DFT results

## Sc4TeSe5 (space group C2, monoclinic)
evGW0@PBEsol results
absorption edge at α = 10 μm⁻¹: 2.712 eV
power reflection coefficient at 589 nm: 29.82 %
n at 589 nm: 3.406
k at 589 nm: 0.001
n at 193 nm: 2.063
k at 193 nm: 2.076

## RhBiSe (space group P2_13, cubic)
r2SCAN results
absorption edge at α = 10 μm⁻¹: 1.022 eV
power reflection coefficient at 589 nm: 51.94 %
n at 589 nm: 4.010
k at 589 nm: 2.876
n at 193 nm: 1.230
k at 193 nm: 1.558